Computed values

InAu6Cu2 (No. 71) was studied in r2SCAN meta-GGA, where its formation energy equals -0.06 eV per atom.